CeCoOs (space group Imma) | r²SCAN | magnetisation μ_0M: 0.18 T | spin polarization P at the Fermi energy: -34 %
Eu2GeO7C (space group P-1, no. 2) | r²SCAN | magnetisation μ_0M: 1.01 T
Zn4Ni2Ti5 (space group Pbam, no. 55) | r²SCAN | magnetisation μ_0M: 0.13 T | spin polarization P at the Fermi energy: -8 %
(ClO2)RhF5 (space group P21/c) | r²SCAN+rVV10 | magnetisation μ_0M: 0.10 T